1. zinc-blende GaAs, platinum at the gallium position, charge +1, spin 1, about Cs symmetry, nucleus: Pt with 4 As at 2.42 to 2.44 Å, part of the defect and with the most spin: DD-PBE0 on HSE06 geometries (remark: transition-metal guests' couplings missed their lab check; the ground state is unsure; sensitive to the k-mesh; the orbital term is left out, and may be large) axial ¹⁹⁵Pt hyperfine coupling b (A∥ = a + 2b) -89.3 MHz